HSE06 run on K6MnS4 in P63mc, (11-20) surface, ending in K over KS, from the bulk band edges finished: ionization potential = 3.01 eV
r2SCAN run on Sr3W2O9 in C2/c, (10-2) surface, ending in O over O and O, from the bulk band edges finished: ionization potential = 7.00 eV